Computed values

Na3SeF (Pm-3m) by GAM -> volume 20 Å³/atom